Task: estimate the r2SCAN+rVV10 on rescaled rev-vdW-DF2 geometries result for Ir-substituted TiSi(210) (one Si replaced in the terminating Si/Ti plane) (cell axes ordered b < c < a) (remark: the same calculation in rev-vdW-DF2 missed its lab check on pure metals).
Answer: substitution energy (Ir taken from solid Ir, Si returned to solid Si) 1.17 eV and segregation energy (from the like site 5.0 Å deep, negative if this site is favored) 0.47 eV

Task: estimate the RPBE on r2SCAN geometries result for Be at an Ru site in a-Ru70Ta30 (averaged over sites) (remark: not checked against measurements; a learned potential made the glass).
Answer: substitution energy (against bulk Be and bulk Ru) -0.34 eV

Task: estimate the RPBE on rescaled rev-vdW-DF2 geometries result for the H_Ru defect 0.3 Å below the Ru(10-11) surface (H at the vacancy edge, cost of creating the vacancy included) (remark: the same calculation in rev-vdW-DF2 missed its lab check on pure metals; metastable, as the impurity lies lower away from the site).
Answer: substitution energy (H taken from gaseous ½ H2, Ru returned to solid Ru) 0.85 eV and segregation energy (from the like site 4.4 Å deep, negative if this site is favored) -1.64 eV

Q: What does BEEF-vdW on rescaled rev-vdW-DF2 geometries give for Ni in place of one N atom in the top plane of the TiN(100) surface (Ni relaxes off the site) (remark: the same calculation in rev-vdW-DF2 missed its lab check on pure metals)?
A: The substitution energy (Ni taken from ferromagnetic solid Ni, N returned to gaseous NH3 minus 3/2 H2) is 2.33 eV and the segregation energy (from the like site 4.3 Å deep, negative if this site is favored) is -1.97 eV.

Q: What does r2SCAN+rVV10 on rescaled rev-vdW-DF2 geometries give for Pt_Mo in MoSi2(10-11) (hexagonal, Si termination, site depth 1.2 Å) (remark: the same calculation in rev-vdW-DF2 missed its lab check on pure metals)?
A: The substitution energy (Pt taken from solid Pt, Mo returned to solid Mo) is 0.05 eV and the segregation energy (from the like site 4.6 Å deep, negative if this site is favored) is -1.28 eV.

Q: What does PBEsol on r2SCAN geometries give for Na at an W site in a-W64B20N16 (averaged over sites) (remark: not checked against measurements; a learned potential made the glass)?
A: The substitution energy (against bulk Na and bulk W) is 2.77 eV.

Task: estimate the rev-vdW-DF2 result for a single Hf-for-Co substitution 1.9 Å under the mixed Co–Si termination of CoSi2(110) (Hf displaced from the lattice site after relaxation) (remark: this method missed its lab check on pure metals; a host atom moved far off its site; metastable, as the impurity lies lower away from the site).
Answer: substitution energy (Hf taken from solid Hf, Co returned to ferromagnetic solid Co) 1.24 eV and segregation energy (from the like site 3.8 Å deep, negative if this site is favored) -1.11 eV

Q: What does BEEF-vdW on rescaled rev-vdW-DF2 geometries give for substitutional Ga on the Ta site 3.3 Å below the N-terminated ε-TaN(10-11) surface (remark: the same calculation in rev-vdW-DF2 missed its lab check on pure metals)?
A: The substitution energy (Ga taken from gaseous GaH3 minus 3/2 H2, Ta returned to solid Ta) is 1.98 eV.

Q: What does rev-vdW-DF2 give for S in place of one Si atom in the top plane of the Si/Ti-terminated C54-TiSi2(131) surface (axes a < b < c) (remark: this method missed its lab check on pure metals)?
A: The substitution energy (S taken from gaseous H2S minus H2, Si returned to solid Si) is -1.62 eV and the segregation energy (from the like site 4.6 Å deep, negative if this site is favored) is -1.20 eV.

Q: What does RPBE on rescaled rev-vdW-DF2 geometries give for Rh_Ni in NiAl(100) (Al-terminated, site depth 1.4 Å) (remark: the same calculation in rev-vdW-DF2 missed its lab check on pure metals; the clean slab may be magnetic)?
A: The substitution energy (Rh taken from solid Rh, Ni returned to ferromagnetic solid Ni) is -0.77 eV.